Calculated properties

Q: What does transition-state theory on rev-vdW-DF2//r2SCAN+rVV10 give for the reaction O-[C4H12NSi]* + Ru(EtCp)(dmpd) → O-Ru(EtCp)* + [C4H12NSi]dmpd (Ru(EtCp)(dmpd) = (2,4-dimethylpentadienyl)(ethylcyclopentadienyl)ruthenium) at a full inhibitor layer of bis(dimethylamino)dimethylsilane (bound by SiMe2(NMe2)2 + H* → SiC4H12N* + C2H7N; 0.7 per nm²) on methyl-functionalized amorphous SiO₂ (model of SiOCH) with 2.8 Si-CH₃/nm² and 1.4 OH/nm² (1.45 nm² cell, gas at 10 Pa) (remark: not checked against measurements; a higher saddle may lie on the way; one patch of a glass that a learned potential made; the slab may have a lower form; with estimated vibrations)?
A: The common logarithm of the net per-site reaction rate in s⁻¹ at 150 °C, competition from other reactions ignored is -33.0, the common logarithm of the net per-site reaction rate in s⁻¹ at 250 °C, competition from other reactions ignored is -27.0 and the common logarithm of the net per-site reaction rate in s⁻¹ at 350 °C, competition from other reactions ignored is -22.8.

Task: estimate the transition-state theory on optB88-vdW//r2SCAN+rVV10 result for the reaction MoCl5 → MoCl4* + Cl* at a full inhibitor layer of isopropanol (bound by iPrOH → C3H7O* + ½ H2; 4.0 per nm²), less one molecule per cell, on bare W(110) (1.48 nm² cell, gas at 10 Pa) (remark: not checked against measurements; from a constrained structure, not a true saddle; its electronic state is in doubt; other bonds change too; the inhibitors move aside, over an unknown barrier; with estimated vibrations).
Answer: common logarithm of the net per-site reaction rate in s⁻¹ at 250 °C, competition from other reactions ignored 4.1, common logarithm of the net per-site reaction rate in s⁻¹ at 400 °C, competition from other reactions ignored 4.1 and common logarithm of the net per-site reaction rate in s⁻¹ at 550 °C, competition from other reactions ignored 4.0